{"formula": "Hf₄N₅Sc", "sg": "#166", "case": "neutral N monovacancy (V_N) (site 3 of 3), 30-atom cell", "xc": "r2SCAN meta-GGA", "electronic density of states near the Fermi level (within about 0.4 eV) [states/eV per atom]": 0.283}